Calculations on KCdSb (P63mc) with r2SCAN+rVV10 (remark: doubtful: it includes the strain energy of another functional's geometry) yield an enthalpy of formation of -0.38 eV per atom.
Calculations on orthorhombic BaO$_3$Ti with PBEsol yield an enthalpy of formation of -3.22 eV per atom. Experiment gives BaO3Ti (tetragonal, P4mm) a formation enthalpy of -1641 kJ/mol.
Calculations on BaCaHf$_2$O$_6$ (Amm2, #38) with TPSS yield an enthalpy of formation of -3.40 eV per atom.
With SevenNet-0 (machine-learned potential), we obtain for Pt3Al7 (Im-3m) an enthalpy of formation of -0.81 eV per atom.
With SCAN, we obtain for GeHfO$_4$ (R$\bar{3}$m, #166) (remark: doubtful: it includes the strain energy of another functional's geometry) an enthalpy of formation of -2.62 eV per atom.
With rev-vdW-DF2, we obtain for TaTe$_4$Ti (P$\bar{3}$m1, #164) an enthalpy of formation of -0.51 eV per atom.
Calculations on As$_2$Ga$_3$P (Imm2, #44) with revPBE (remark: doubtful: it includes the strain energy of another functional's geometry) yield an enthalpy of formation of -0.35 eV per atom.
With PBEsol, we obtain for TiSb (P63/mmc) (started as wurtzite) an enthalpy of formation of -0.09 eV per atom. When it is measured, the formation enthalpy is -140.6 kJ/mol (combustion calorimetry).
With PBE+D3(BJ), we obtain for K2CaH2Br2 (P4/mmm) an enthalpy of formation of -1.26 eV per atom.
Calculations on CuGaRe$_2$ (P4/mmm, #123) with PBE (remark: doubtful: it includes the strain energy of another functional's geometry) yield an enthalpy of formation of 0.46 eV per atom.
Calculations on CuO$_2$Zn (P3m1, #156) with r2SCAN yield an enthalpy of formation of -1.03 eV per atom.
With PBE+U, we obtain for Co2OF2 (I4/mmm) an enthalpy of formation of -1.83 eV per atom.
Calculations on SnPbSi14 (P-42m) with vdW-DF-C09 (remark: doubtful: it includes the strain energy of another functional's geometry) yield an enthalpy of formation of 0.13 eV per atom.
Calculations on GeO$_6$Si$_2$ (C222, #21) with SevenNet-0 (machine-learned potential) yield an enthalpy of formation of -2.42 eV per atom.
Calculations on CN$_2$NbTa$_2$ (Pm, #6) with r2SCAN (remark: doubtful: it includes the strain energy of another functional's geometry) yield an enthalpy of formation of -1.05 eV per atom.
Calculations on NiAs-type PV with LDA yield an enthalpy of formation of -0.95 eV per atom. When it is measured, the formation enthalpy is -255.2 kJ/mol (298 K, relative to red phosphorus).
Calculations on Sn5C3 (P-43m) with PET-MAD-S 1.6 (machine-learned potential) yield an enthalpy of formation of 0.94 eV per atom.
Calculations on PbSSeSn (R3m, #160) with vdW-DF-cx yield an enthalpy of formation of -0.66 eV per atom.
With vdW-DF2, we obtain for HgS$_2$Se$_2$Zn$_3$ (P3m1, #156) an enthalpy of formation of -0.78 eV per atom.
Calculations on HfO$_6$Sr$_2$Zr (Pmna, #53) with PBEsol (remark: doubtful: it includes the strain energy of another functional's geometry) yield an enthalpy of formation of -3.39 eV per atom.
Calculations on Pb$_3$Si (P3m1, #156) with PET-MAD-S 1.6 (machine-learned potential) yield an enthalpy of formation of 0.35 eV per atom.
Calculations on a two-dimensional (2D) nanosheet of GeI$_2$LaLu with PBEsol yield an enthalpy of formation of -1.32 eV per atom.
Calculations on O$_6$SnSr$_2$Zr (Pmm2, #25) with PBEsol yield an enthalpy of formation of -2.85 eV per atom.
With PBE+U, we obtain for BaVF7 (P21/m) an enthalpy of formation of -3.27 eV per atom.
Calculations on Ta2O5 (Pmmn) with PBE yield an enthalpy of formation of -2.92 eV per atom. Experimentally, Ta2O5 (β) has a formation enthalpy of -489 kcal/mol (powder, 298.15 K, combustion bomb calorimetry).
Calculations on AlCuRh (P3m1, #156) with PBE yield an enthalpy of formation of -0.28 eV per atom.
With PBEsol, we obtain for IrPdSi$_2$ (P2$_1$/m, #11) an enthalpy of formation of -0.72 eV per atom.
Calculations on As$_4$GaSb$_3$ (R3m, #160) with LDA yield an enthalpy of formation of 0.12 eV per atom.
Calculations on cubic MoO$_3$ with r2SCAN yield an enthalpy of formation of -1.95 eV per atom. Experimentally, MoO3 (Pnma) has a formation enthalpy of -746.1 kJ/mol (298 K).
With LDA, we obtain for CrS$_2$ (Fd$\bar{3}$m, #227) (initial space group R$\bar{3}$m) (remark: doubtful: it includes the strain energy of another functional's geometry) an enthalpy of formation of -0.60 eV per atom.
Calculations on Sn3Si5C4Ge4 (P3m1) with LDA yield an enthalpy of formation of 0.50 eV per atom.
With optB88-vdW, we obtain for PtSi$_4$TiZr$_2$ (Pm, #6) (remark: doubtful: it includes the strain energy of another functional's geometry) an enthalpy of formation of -0.56 eV per atom.